DFT results

beta-Sn-type indium monoantimonide by GGA-PBE (remark: doubtful) => energy relative to zinc blende 122.3 meV atom⁻¹